DFT results

crystal	space group	case	theory	result
tetragonal Ag1 Ga1 Hg2 S4	#121	-	HISS+SOC	bulk modulus K 68 GPa
tetragonal Be5 Se2 Te3	#119	under 3 GPa pressure	HSE06	V/N 19 Å3/atom
orthorhombic Ni5 Pt1	#65	in the CoNi5 lattice	EAM (force field)	lowest q = 0 optical phonon frequency ν_opt (minus sign if imaginary) 137.8 cm-1
orthorhombic Cu1 Sb1 Se1	#31	-	r2SCAN+rVV10	electronic DOS in a window of about ±0.2 eV centered on the Fermi energy 0.331 states/eV per atom